rev-vdW-DF2//r2SCAN+rVV10 run on (111) facet of CdF2, reaction Cd* + 2 F* + HCOOH(g) → Cd vacancy + CdF(HCOO)(g) + HF(g) at a top Cd atom (originally bonded to 7 F), 1.50 nm² cell (remark: r2SCAN+rVV10 missed its lab check on which materials etch) finished: total reaction energy per atom removed = 3.50 eV
RPBE//r2SCAN+rVV10 run on amorphous form of ZrF4, reaction Zr* + 4 F* + SiI4(g) → Zr vacancy + ZrF3I(g) + SiFI3(g) at a top Zr atom (originally bonded to 6 F), 1.39 nm² cell (remark: r2SCAN+rVV10 missed its lab check on which materials etch; one site of one small amorphous model) finished: total reaction energy per atom removed = 1.21 eV
r2SCAN+rVV10 run on fluorinated (-111) facet of m-ZrO2 carrying 18.0 F per square nanometre, reaction Zr* + 4 F* + HCl(g) → Zr vacancy + ZrF3Cl(g) + HF(g) at a top Zr atom (originally bonded to 6 F; already out on the surface, 6.4 Å from its lattice site), in a rebuilt form of the surface, 1.33 nm² cell (remark: this method missed its lab check on which materials etch; the surface has many rebuilt forms, and lower ones may exist; the surface is metastable, as it has a lower form) finished: total reaction energy per atom removed = 2.72 eV
r2SCAN+rVV10 run on fivefold site of GaF3(01-12), reaction Ga* + 3 F* + 2 CO(g) → Ga vacancy + GaF3(CO)2(g) at a top Ga atom (originally bonded to 5 F), 2.01 nm² cell (remark: not checked against measurements) finished: total reaction energy per atom removed = 3.75 eV
r2SCAN+rVV10 run on bulk solid Y2O3 [Ia-3], etch reaction 1/2 Y2O3(s) + 3 HCl(g) + DME(g) → YCl3(DME)(g) + 1.5 H2O(g) (DME = 1,2-dimethoxyethane) finished: total reaction energy per atom removed = -0.90 eV
r2SCAN+rVV10 run on ScF3(100) at its fivefold site, reaction Sc* + 3 F* + 3 Hacnac(g) → Sc vacancy + Sc(acnac)3(g) + 3 HF(g) (acnac = 4-iminopent-2-en-2-olate) at a top Sc atom (originally bonded to 5 F), 1.62 nm² cell (remark: this method missed its lab check on which materials etch; includes a rearrangement of the surface; the vacancy's form may be peculiar to r2SCAN+rVV10) finished: total reaction energy per atom removed = 5.07 eV